Simulation summary

CH3CHCH3 adsorbed on Al-terminated γ-TiAl(110); rev-vdW-DF2; net atoms-in-molecules (AIM) charge of the adsorbate -0.72 e; ΔΦ_ads at an area of 1.37 nm² per adsorbate 0.09 eV; wavenumber of the stiffest harmonic adsorbate mode 2970 cm-1
B-Ta2O5, titanium interstitial (Ti(i)); r²SCAN (remark: the spin is unsure; a lower state may be missing); unpaired-electron count n_unp at a net charge of +4 0.0; unpaired-electron count n_unp at a net charge of +3 1; on-site magnetic moment of Ti in the +3 charge state, integrated over the PAW sphere 0.63 μ_B
methylated amorphous SiO2 as a model for SiOCH, with 2.8 Si–CH3 nm⁻² and 1.4 OH nm⁻², reaction [C7H5O2]* + Ru(tmm)(CO)3 → [C7H5O2]Ru(tmm)(CO)2* + CO (Ru(tmm)(CO)3 = tricarbonyl(trimethylenemethane)ruthenium) at a full inhibitor layer of benzoic acid (bound by PhCOOH + OH* → C7H5O2* + H2O; 0.7 per nm²), in-plane cell area 1.45 nm², pressure of the gas 10 Pa; transition-state theory on optB88-vdW//r2SCAN+rVV10 (remark: not checked against measurements; an unconfirmed saddle; one patch of a glass that a learned potential made; the slab may have a lower form; with estimated vibrations); log10 of the net rate per site in s⁻¹ at 150 °C, ignoring competing reactions -13.6; log10 of the net rate per site in s⁻¹ at 250 °C, ignoring competing reactions -11.1; log10 of the net rate per site in s⁻¹ at 350 °C, ignoring competing reactions -9.4
transition state of the gas-phase reaction Ru(C2H5)Cp(CO) + Si(OH)(CH3)(OSiH3)2 → RuH(OSi(CH3)(OSiH3)2)(C2H5)Cp(CO), singlet path; second reactant: a molecular model of a silanol beside a methyl; surface modeled: a low-k organosilicate; ωB97X-D3(BJ); magnitude of the imaginary vibrational frequency 1113 cm-1; Hirshfeld group charge Q of the atoms originating from the first reactant 0.27 e
gaseous HOF, name: hypofluorous acid; binary-encounter-Bethe (BEB) theory on Hartree-Fock orbitals with an ωB97M-V threshold (remark: not checked against measurements); peak position of the electron-impact ionization cross section 114 eV
slab model of the orthorhombic Pca21 Hf0.5Zr0.5O2 (101) surface (free-standing, 8 cation layers), polar along c, Hf and Zr ordered in alternate layers, positive face with 1 adsorbed H2O minus 1 H⁺, negative face with 1 adsorbed H2O plus 1 H⁺, all per 37 Å²; HSE06 on r2SCAN+rVV10 geometries (remark: not checked against measurements); E_surf (mean of both faces, relative to the crystal and free H2O at 0 K) 0.85 J/m2; E_rel w.r.t. monoclinic P21/c bulk and H2O(g) at 0 K 309.5 meV per cation; bulk energy of the parent phase with respect to monoclinic P21/c bulk 66.5 meV per cation; reaction energy per cell of the bare film taking up H2O (negative when exothermic) -4.361 eV
amorphous oxide with a metal composition of In:Ga:Zn = 4:2:3, O atom (neighbours Ga at 1.89 Å (which has 5 O), Zn at 2.08 Å (5 O), In at 2.10 Å (6 O), In at 2.26 Å (6 O)), melt-quench model no. 4, without defects, 1 eV smearing, energy calibration from the experimental ZnO peak position; r2SCAN with a full core hole (remark: such values missed their lab check; a learned potential made the glass); O K-edge onset energy (σ = 0.25 Mb) 532.00 eV; center of mass of the O K-edge XAS spectrum between 528 and 548 eV 538.98 eV; X-ray absorption peak energy Ep (O K edge, 1st of 4 peaks) 534.0 eV; O K-edge absorption peak energy (2nd of 4 peaks) 537.8 eV; O K-edge photoabsorption peak location (no. 3 of 4) 539.7 eV; oxygen K-edge absorption peak energy (4th of 4 peaks) 546.8 eV
monoclinic (P21/c) HfO2, clamped to the polar phase's (111) plane at +2% biaxial strain, in its own lowest orientation; GGA-PBEsol (remark: not checked against measurements); total energy relative to the ferroelectric orthorhombic (Pca2_1) film -21.4 meV per formula unit
CH3CH2CH2CH adsorbed on Rh(111); rev-vdW-DF2 (remark: this method missed its lab check; some starts fell apart, so it may be short-lived); formation energy (reference species: CH4(g), H2(g)) 2.19 eV
reaction Mo(CH2CHCH2)Cp(CO)2(g) + 3 H2(g) → Mo(s) + 4 C2H4(g) + 2 CO(g); optB88-vdW//rev-vdW-DF2 (remark: this method missed its lab check, putting depositions too far uphill); ZPE-uncorrected reaction energy (electronic energies only) 2.31 eV; thermodynamic driving force as ΔG of reaction at 200 °C, each gas at 1 bar 0.56 eV; thermodynamic driving force as ΔG of reaction at 300 °C, each gas at 1 bar 0.14 eV; thermodynamic driving force as ΔG of reaction at 400 °C, each gas at 1 bar -0.25 eV
CuBaSb (#194), structure optimized with r2SCAN; LAK + Boltzmann transport with a constant mean free path (remark: not checked against measurements; without dispersion, so weakly bound layers or chains may lie too far apart; its Fermi surface is small, so slight doping could change this greatly; it has a gap, or nearly one, in some functional, so may be no metal); transverse orbital magnetoresistance Δρ/ρ at Bλ = 100 T nm (averaged over three axes) 4.4 %; transverse orbital magnetoresistance Δρ/ρ at Bλ = 1000 T nm (averaged over three axes) 280 %; orbital Δρ/ρ (B ∥ I, three-axis average, Bℓ = 100 T nm) 0.13 %; orbital Δρ/ρ (B ∥ I, three-axis average, Bℓ = 1000 T nm) 1.7 %
gas-phase ligand exchange Nb((CH3)3CN)(N(CH3)2)3 + BH3 → NbH((CH3)3CN)(N(CH3)2)2 + BH2N(CH3)2; ωB97X-D3(BJ); R_Nb–N (reacting bond in reactant 1) 2.00 Å; Mayer bond order of the reacting Nb-N bond in the first reactant 0.85; Nb partial charge in the first reactant (Hirshfeld scheme) 0.78 e; r(B-H) for the reacting bond of reactant 2 1.20 Å; Mayer's bond order for the reacting boron-hydrogen bond in the second-listed reactant 0.98; B Hirshfeld charge (reactant 2) 0.18 e